Calculated properties

Calculations on tetrakis(tert-butoxo)hafnium adsorbed on a full inhibitor layer of acetylacetone (enol) (bound by Hacac + NH2* → C5H7O2* + NH3; 3.4 per nm²), less one molecule per cell, on a-Si3N4 with 4.3 NH2/nm² and 4.3 NH/nm² (supercell area 1.16 nm², p_gas = 10 Pa) with transition-state theory on optB88-vdW//r2SCAN+rVV10 (remark: not checked against measurements; crowded by its periodic images; one patch of a glass that a learned potential made; the slab has a lower form; with estimated vibrations) yield a log10 of the equilibrium site occupancy (fraction of sites) by the intact molecule at 250 °C, neglecting reactions of -3.3.
With transition-state theory on r2SCAN+rVV10, we obtain for tetrakis(tert-butoxo)hafnium adsorbed on a full inhibitor layer of bis(dimethylamino)dimethylsilane (bound by SiMe2(NMe2)2 + H* → SiC4H12N* + C2H7N; 2.1 per nm²), less one molecule per cell, on amorphous SiO2 with 4.1 OH per nm² (1.45 nm² cell, gas at 10 Pa) (remark: not checked against measurements; crowded by its periodic images; one patch of a glass that a learned potential made; the reference layer relaxed to a lower form; the slab has a lower form; with estimated vibrations) a log10 of the equilibrium site occupancy (fraction of sites) by the intact molecule at 250 °C, neglecting reactions of -7.6.
With transition-state theory on optB88-vdW//r2SCAN+rVV10, we obtain for HfI4 adsorbed on a full inhibitor layer of butanethiol (bound by BuSH → C4H9* + S* + ½ H2; 2.7 per nm²) on W(110) (clean surface) (supercell area 1.48 nm², p_gas = 10 Pa) (remark: not checked against measurements; with estimated vibrations) a log10 of the equilibrium site occupancy (fraction of sites) by the intact molecule at 250 °C, neglecting reactions of -5.7.
Calculations on tricarbonyl(trimethylenemethane)ruthenium adsorbed on a full inhibitor layer of (dimethylamino)trimethylsilane (bound by SiMe3(NMe2) + H* → SiC3H9* + C2H7N; 2.7 per nm²) on a-Al2O3 with an OH site density of 7.2 sites/nm² (supercell area 1.11 nm², p_gas = 10 Pa) with transition-state theory on HSE06-D3(BJ)//r2SCAN+rVV10 (remark: not checked against measurements; one patch of a glass that a learned potential made; the slab has a lower form; with estimated vibrations) yield a log10 of the equilibrium site occupancy (fraction of sites) by the intact molecule at 250 °C, neglecting reactions of -7.7.